a rearranged form of bare β-Ga2O3(010), after replacing 2.9 O per nm² by 2 Cl each, 1.37 nm² cell | HSE06//r2SCAN+rVV10 (remark: a rebuilt layer, which a real surface needn't reach) | modification-induced vacuum level shift, measured against the potential deep inside the slab -0.29 eV
initially bare monoclinic HfO2(-111), after replacing 1.5 O per nm² by 2 F each, 1.31 nm² cell | RPBE//r2SCAN+rVV10 | modification-induced vacuum level shift, measured against the potential deep inside the slab 0.12 eV
AlN(0001) with every outermost Al singly capped (NH2:NH3 = 3:1), following NH2 → Br ligand exchange at 1.0 nm⁻², periodic surface cell, 1.00 nm² in area | r2SCAN+rVV10 (remark: the polar slab has an unscreened field) | modification-induced vacuum level shift, measured against the potential deep inside the slab 0.60 eV
(10-10) face of β-Si3N4, initially adsorbate-free, following HCl uptake of 3.0 molecules/nm², periodic surface cell, 1.32 nm² in area | rev-vdW-DF2//r2SCAN+rVV10 (remark: a rebuilt layer, which a real surface needn't reach) | modification-induced vacuum level shift, measured against the potential deep inside the slab -0.44 eV
H-capped Si(100)-(2×1) dimer surface, one H per dimer atom, after I substitution of 3.4 H per square nanometre, periodic surface cell, 1.18 nm² in area | RPBE//r2SCAN+rVV10 (remark: r2SCAN+rVV10 missed its lab check on level shifts) | modification-induced vacuum level shift, measured against the potential deep inside the slab 0.47 eV